Simulation summary

r²SCAN+rVV10 gives a 3-atom Sn cluster on hydroxylated α-Al₂O₃(0001), with 15.3 bridging OH per nm² (lowest-energy non-flat-lying structure) a shortest Sn-Sn distance within the cluster of 2.75 Å, a shortest distance to a surface O atom of 2.38 Å, a net Bader charge on the cluster of 0.11 e, a net Hirshfeld spin moment on the cluster of 0.0 μB and an adhesion energy against the free cluster frozen in this shape (positive if bound) of 1.59 eV.

r²SCAN+rVV10 predicts that a 4-atom Sn cluster on α-cristobalite SiO2(101) with 4.9 single silanols per nm² (lowest flat-lying form) has a shortest Sn-Sn distance within the cluster of 2.79 Å, a shortest distance to a surface O atom of 2.47 Å, a net Bader charge on the cluster of 0.13 e, a net Hirshfeld spin moment on the cluster of 0.0 μB and an adhesion energy against the free cluster frozen in this shape (positive if bound) of 0.86 eV.